bare Cu(111) surface, reaction HfCp(OMe)3 → Hf(OMe)3* + C5H5* (HfCp(OMe)3 = (cyclopentadienyl)trimethoxohafnium) at a full inhibitor layer of butanethiol (bound by BuSH → C4H9S* + ½ H2; 6.1 per nm²), 1.48 nm² supercell, gas pressure 10 Pa | transition-state theory on r2SCAN+rVV10 (remark: not checked against measurements; a structure isn't fully relaxed; a surface atom is drawn up, over an unknown barrier; from a constrained structure, not a true saddle; its electronic state is in doubt; with estimated vibrations) | base-10 logarithm of the Arrhenius A factor for reaction from the adsorbed precursor state in s⁻¹ at 250 °C: 10.7 | decadic logarithm of the rate coefficient in s⁻¹ for reaction out of the adsorbed state at 250 °C: -32.6
bare W(110) surface, reaction HfCl4 → HfCl3* + Cl* at a full inhibitor layer of FC6H4NH2 (bound by FC6H4NH2 → C6H5NF* + ½ H2; 2.7 per nm²), less one molecule per cell,, simulation cell cross-section 1.48 nm² | rev-vdW-DF2//r2SCAN+rVV10 (remark: not checked against measurements; from a constrained structure, not a true saddle) | E$_{TS}$ − E(separated reactants): -2.86 eV | ΔE‡ shift of the TS level by the inhibitor (inhibited − uninhibited, best site on each): -0.24 eV
amorphous RuO$_2$ film on Ru(0001) bearing 3.8 OH/nm² (model of the native oxide on Ru), trichloro(cyclopentadienyl)hafnium adsorbed, simulation cell cross-section 1.57 nm² | r2SCAN+rVV10 (remark: not checked against measurements; a structure isn't fully relaxed; includes a change of the surface's moments; one patch of a glass that a learned potential made) | energy change on adsorption of the intact molecule (negative if bound): -2.33 eV
native oxide of Co metal (wurtzite CoO(0001) model, 5.7 bridging OH groups per nm²), reaction Ru(acac)2(CO)2 → Ru(acac)(CO)2* + acac* (Ru(acac)2(CO)2 = bis(acetylacetonato)dicarbonylruthenium), simulation cell cross-section 1.40 nm² | r2SCAN+rVV10 (remark: not checked against measurements) | reaction energy to the adsorbed products relative to the separated reactants (annealed surface): -1.55 eV
non-crystalline HfO$_2$ with 6.7 surface OH groups per square nanometer, reaction [C8H17O3P]H* + Hf(NMe2)4 → [C8H17O3P]Hf(NMe2)3* + HNMe2 (Hf(NMe2)4 = tetrakis(dimethylamido)hafnium) at a full inhibitor layer of octylphosphonic acid (bound by OctPO3H2 + OH* → PC8H17O3* + H* + H2O; 5.0 per nm²), simulation cell cross-section 1.19 nm² | HSE06-D3(BJ)//r2SCAN+rVV10 (remark: not checked against measurements; from a constrained structure, not a true saddle; one patch of a glass that a learned potential made; the reference layer relaxed to a lower form) | E$_{TS}$ − E(separated reactants): 6.87 eV | ΔE‡ (from the adsorbed state): 7.47 eV
methylated a-SiO$_2$ representing SiOCH, with surface densities of 2.8 nm⁻² for Si-CH$_3$ and 1.4 nm⁻² for OH, reaction O-[C3H9Si]* + Mn(iPr-amd)2 → O-Mn(iPr-amd)* + [C3H9Si]iPr-amd (Mn(iPr-amd)2 = bis(N,N'-diisopropylacetamidinato)manganese) at a full inhibitor layer of (dimethylamino)trimethylsilane (bound by SiMe3(NMe2) + H* → SiC3H9* + C2H7N; 0.7 per nm²), 1.45 nm² supercell, gas pressure 10 Pa | transition-state theory on rev-vdW-DF2//r2SCAN+rVV10 (remark: not checked against measurements; one patch of a glass that a learned potential made; the slab may have a lower form; with estimated vibrations) | lg(r$_{net}$ / s⁻¹) per site, competing pathways excluded, T = 150 °C: -23.8 | lg(r$_{net}$ / s⁻¹) per site, competing pathways excluded, T = 250 °C: -20.6 | lg(r$_{net}$ / s⁻¹) per site, competing pathways excluded, T = 350 °C: -18.3
bare Ru(0001) surface, reaction Cu(hfac)2 → Cu(hfac)* + hfac* (Cu(hfac)2 = bis(hexafluoroacetylacetonato)copper) at a full inhibitor layer of (dimethylamino)trimethylsilane (bound by SiMe3(NMe2) → SiC5H14N* + ½ H2; 1.9 per nm²), less one molecule per cell,, simulation cell cross-section 1.57 nm² | optB88-vdW//r2SCAN+rVV10 (remark: not checked against measurements; from a constrained structure, not a true saddle) | E$_{TS}$ − E(separated reactants): -4.11 eV | ΔE‡ shift of the TS level by the inhibitor (inhibited − uninhibited, best site on each): -0.28 eV
Si0.5Ge0.5(100), with OH on each dimer's Si and H on its Ge, on alternate sides of the row, full inhibitor layer of aniline (bound by aniline → C6H6N* + H*, opening a bond of the surface), 1.22 nm² cell, 3.3 molecules per nm² | r2SCAN+rVV10 (remark: this method missed its lab check on layers' densities and losses; this layer may not form) | mean ΔE$_r$ per molecule: -0.63 eV